{"compound": "Co2Ni2HfZrSi4", "space_group": "C222", "method": "SCAN", "remark": "doubtful: it includes the strain energy of another functional's geometry", "E_mix (ref. Co4HfZrSi4 and Ni4HfZrSi4, both Cmmm) [meV per atom]": 5.150}